Calculated properties

Within DFT-LDA, HfP<sub>2</sub>O<sub>6</sub>ClF (space group P3m1, no. 156) (remark: doubtful: it includes the strain energy of another functional's geometry) is found to have an energy of mixing from HfP2O6F2 and HfP2O6Cl2 in the P-3m1 structure of -2.540 meV/atom.